We ran r²SCAN on an O atom (bonded to 2 In and 1 Ga; 3.74 Å from the defect) at an O vacancy holding one H (charge +1; as H on metal; the missing O was bonded to 2 In and 1 Ga; nearest metals Ga at 2.0 Å, In at 2.1 Å, In at 2.7 Å, Ga at 3.0 Å and Zn at 3.3 Å) in low-density non-crystalline InGaZnO<sub>4</sub> (mass density 5.53 g/cm³) (remark: such values missed their lab check; a learned potential made the glass) and found that its electric quadrupole coupling constant C_Q of the O-17 nucleus is 3.90 MHz and its electric field gradient asymmetry parameter is 0.10. We ran r2SCAN+rVV10 on Mg-doped antipolar orthorhombic Pbca ZrO<sub>2</sub> with 3.12% Mg on the cation sites and 1.56% charge-compensating O vacancies on the O sites (epitaxially strained to the (001) plane of the polar phase at 0% biaxial strain, in its own lowest-energy orientation, single Zr<sub>31</sub>MgO<sub>63</sub> SQS) and found that its volume per cation site is 33.53 Å^3 and its σ<sub>in</sub>-plane, mean (+ tensile, − compressive) is -1.0 GPa. We ran r2SCAN+rVV10//rev-vdW-DF2 on the reaction Ir(CH<sub>2</sub>CHCH<sub>2</sub>)(CO)<sub>3</sub>* + O* → Ir(CH<sub>2</sub>CCH<sub>2</sub>)(CO)<sub>3</sub>* + OH* on the Ir(111) surface (remark: the same calculation in rev-vdW-DF2 missed its lab check; a bond is so stretched that an adsorbate may be little more than its pieces; a ligand is bound by another atom than usual; the barrier may be far too high, as the path may not begin at the reactant's lowest pose) and found that its energy barrier measured from the isolated adsorbed reactants is 1.60 eV. We ran ωB97X-D3(BJ) on gaseous Zr(SMe)4 (name: tetrakis(methanethiolato)zirconium) and found that its ZPVE is 4.277 eV. When fluorine substituting for oxygen in amorphous gallium zinc oxide with Ga:Zn = 5:1 (relative to half a molecule each of F<sub>2</sub> and O<sub>2</sub>, electron chemical potential at the CBM, O site originally bonded to Ga at 1.83, 1.86 and 1.93 Å) is calculated with DD-PBE0 (remark: a learned potential made the glass; not checked against measurements; one site in one model), the E<sub>form</sub>, charge state +1 is 1.19 eV. When an aluminum monovacancy (V<sub>Al</sub>) in IrAl (space group Pm-3m, no. 221) is calculated with r²SCAN (remark: not checked against measurements), the migration activation volume is 7.6 Å^3, the Vineyard prefactor is 4.0 THz and the imaginary mode frequency at the transition state (absolute value) is 6.2 THz. When the aqueous cleavage of the Y-O bond of Y(OH)2(H2O)-OY(OH)2(H2O) (a cluster model of Y2O3) by H3PO4 (3 further explicit waters, etchant at 1 mol/L, a path on which the metal first binds the new group) is calculated with PBE0-D3(BJ)/SMD//B3LYP-D4 (remark: this method missed its lab check; includes the metal's uptake of water; the metal may hold too few waters; forms with a further bridge, which can be much lower, were left out), the Gibbs energy of the fourth intermediate relative to the separated reactants (with the bond whole and a new group other than water on the metal, 25 °C) is -153.4 kJ/mol, the G(TS5, Y–O cleavage) − G(separated reactants) at 25 °C is -110.6 kJ mol⁻¹ and the ΔG of the product complex vs. separated reactants (25 °C) is -118.2 kJ mol⁻¹. When the gas-phase dissociative ionization e⁻ + GaH3(PMe3) → GaH3 + PMe3⁺ + 2 e⁻ is calculated with CCSD(T)//ωB97X-D3(BJ) (remark: not checked against measurements), the E<sub>th</sub> (thermochemical, 0 K) is 8.85 eV. We ran optB88-vdW//r2SCAN+rVV10 on the reaction O-H* + HfCp2Cl2 → O-Hf(C5H5)2Cl* + HCl (HfCp2Cl2 = dichlorobis(cyclopentadienyl)hafnium) at a full inhibitor layer of bis(dimethylamino)dimethylsilane (bound by SiMe2(NMe2)2 + H* → SiC4H12N* + C2H7N; 2.1 per nm²) on amorphous SiO<sub>2</sub> with 4.1 OH per 100 Å² of surface (simulation cell cross-section 1.45 nm²) (remark: not checked against measurements; one patch of a glass that a learned potential made; the slab has a lower form) and found that its energy of the adsorbed products relative to the separated reactants is 0.66 eV and its energy of the separated products relative to the separated reactants is 0.89 eV. When the reaction 8 Al3Sc(s) + Sc(MeCp)3(g) → 6 Al4C3(s) + 9 ScH2(s) + 3/2 H2(g) is calculated with r2SCAN+rVV10//rev-vdW-DF2 (remark: this method missed its lab check, putting depositions too far uphill), the ΔE<sub>elec</sub> of reaction is -12.29 eV, the reaction free energy ΔG(T = 200 °C, p<sub>i</sub> = 1 bar for each gas) is -12.94 eV, the reaction free energy ΔG(T = 300 °C, p<sub>i</sub> = 1 bar for each gas) is -12.57 eV and the reaction free energy ΔG(T = 400 °C, p<sub>i</sub> = 1 bar for each gas) is -12.22 eV. We ran r²SCAN on Heusler Cu2HfAl (space group Fm-3m) (remark: not checked against measurements) and found that its Hf-s fraction of the projected DOS at the Fermi energy is 6 %, its Hf p contribution to the projected density of states at the Fermi level is 1 %, its percentage Hf d character of the projected density of states at the Fermi level is 51 %, its Al-s fraction of the projected DOS at the Fermi energy is 1 %, its Al p contribution to the projected density of states at the Fermi level is 16 % and its Cu-s fraction of the projected DOS at the Fermi energy is 5 %. We ran transition-state theory on rev-vdW-DF2//r2SCAN+rVV10 on the reaction O-H* + HfCp2Cl2 → O-Hf(C5H5)2Cl* + HCl (HfCp2Cl2 = dichlorobis(cyclopentadienyl)hafnium) on OH- and NH-terminated β-Si<sub>3</sub>N<sub>4</sub>(0001) (6.0 OH/nm², 6.0 NH/nm²) (at a gas pressure of 10 Pa, in a 1.50 nm² simulation cell) (remark: this method missed its lab check on sticking probabilities; the saddle may be that of another motion; the slab has a lower form) and found that its Arrhenius parameter E<sub>a</sub> for the rate constant from the adsorbed state at 250 °C is 0.80 eV, its log10 of the rate constant from the adsorbed state in s⁻¹ at 250 °C is 5.2, its log10 of the rate constant of the reverse reaction in s⁻¹ at 250 °C is 9.0 and its log10 γ (γ = reaction probability per collision) at 250 °C is -7.4.